Calculated properties

The (001) surface of ThRu2B2 (Fddd) (5.0 Å film) was studied in PBEsol, where its specific surface energy equals 2.4 J/m².

Within EAM (force field), a monoclinic Al3Cu2Ni2(001) slab (C2/m) (5.9 Å thin film) is found to have a specific surface energy of 1.7 J/m².

An ultrathin sheet of aluminium monotelluride (AlTe) was studied in PBE0@PBE, where its IP equals 5.5 eV.

monoclinic HfSnSiO6 (P2) was studied in PBEsol (remark: doubtful), where its harmonic average of the effective mass of holes over crystal directions equals 2.906 m_e.

hexagonal TiWC2 (P-6m2) was studied in r2SCAN, where its volume per atom equals 12 A^3/atom.

Ga_{Sn} (site 1 of 2) in rhombohedral Sn2CdMgO6 (R3) (1 of 8 replaced) was studied in PBEsol, where its energy of substitution equals 1.6 eV.

Within HSE06, a trigonal ordered Sc0.5Al0.5N(11-20) slab (P3m1) (10.0 Å thin film) is found to have a computed electronic band gap of 3.2 eV.

Within PBEsol, trigonal AlIn2As2Sb (P3m1) is found to have a lowest Γ-point phonon frequency excluding acoustic modes (imaginary reported as negative) of 29.28 cm^-1.

Within PBE, an ultrathin sheet of monoclinic Bi4Sb2STe8 (C2/m) (1L nanosheet) is found to have an electron affinity (EA) of 4.3 eV.

A (001) film of SrTe (about 13 Å thick, with Ca for the outermost Sr) was studied in PBE, where its electron affinity (EA) equals 3.0 eV.

an orthorhombic NbTaCS(010) slab (Imm2) (9.5 Å thin film) was studied in PBE, where its DOS within ~0.2 eV of E_F equals 0.521 states/eV per atom.

a zincblende magnesium telluride(110) slab (6.9 Å thin film) was studied in SevenNet-l3i5+D3(BJ) (machine-learned potential), where its specific surface energy equals 0.5 J/m².

I_{Se} (site 1 of 3) in hexagonal ordered MoS0.5Se1.5 (P-6m2) (5.56% I-doped) was studied in LDA (remark: doubtful), where its net magnetic moment of the simulation cell (spin only) equals 0.000 Bohr magnetons and its maximum site-projected spin moment equals 0.000 Bohr magnetons.

tetragonal ordered Hf0.5Zr0.5N (P4/mmm) was studied in r2SCAN+rVV10, where its computed electronic band gap equals 0.0 eV.

monoclinic GaIn3N3As (Cm) was studied in PET-OMAD-S (machine-learned potential), where its bulk elastic modulus equals 98 GPa.

orthorhombic WCoP (Pnma) was studied in MACE-MPA-0 (machine-learned potential), where its volume per atom equals 12 A^3/atom.

Within PBEsol, N substituting for Ge in SiGe (C2/m) (under -1% of biaxial strain in the (11-20) plane ({110} on the underlying cubic axes), 5.56% N) (remark: doubtful) is found to have a ⟨d⟩ from the doped site to its 4 NNs of 2.121 Å.

Within PBE0@PBE, ZnCdIn4O8 (F-43m) is found to have a computed electronic band gap of 3.1 eV.

an orthorhombic PdHfSi(001) slab (Pnma) (7.6 Å thin film) was studied in PBE, where its average nearest-neighbor distance equals 2.577 Å, its distance between the top and bottom atomic planes of the slab equals 6.135 Å and its shortest interatomic distance equals 2.488 Å.

Within PBEsol, a (010) film of CoTe2 (about 9 Å thick) is found to have an electron work function of 4.8 eV.

Within SCAN, a sheet of HfSSe (remark: doubtful) is found to have an electron affinity (EA) of 5.6 eV.

a rhombohedral HgCdSSe(11-20) slab (R3m) (8.5 Å thin film) was studied in PBE, where its IP equals 5.6 eV.

monoclinic carborundum (SiC) (Pm) was studied in TPSS, where its DOS within ~0.4 eV of E_F equals 0.100 states/eV per atom.

Ti4Si3Ge (Fmmm) was studied in PBE, where its DOS within ~0.4 eV of E_F equals 0.622 states/eV per atom.